Computed values

rev-vdW-DF2 gives the reaction Ru(dmbd)* + O* → Ru(CH3C(CH)C(CH2)CH3)* + OH* on Ru(0001) (dmbd: 2,3-dimethylbutadiene) a transition-state C–H bond length for the bond being broken of 1.53 Å, a H-O bond length in the transition state (forming bond) of 1.14 Å, a TS imaginary mode frequency with a frozen slab (absolute value) of 896 cm^-1, a total net Bader charge of the adsorbed species in the TS geometry of -0.52 e and a change in forward activation energy on including zero-point energy of -0.16 eV.

rev-vdW-DF2 gives the reaction Ir(MeCp)(chd)* → Ir(cyclo[CH2CHCHCHCHCH])(MeCp)* + H* on Ir(111) precovered with 5.0 O per nm² (1.61 nm² cell, chd: 1,3-cyclohexadiene) a transition-state C–H bond length for the bond being broken of 1.49 Å, a TS imaginary mode frequency with a frozen slab (absolute value) of 483 cm^-1, a total net Bader charge of the adsorbed species in the TS geometry of 0.64 e and a change in forward activation energy on including zero-point energy of -0.07 eV.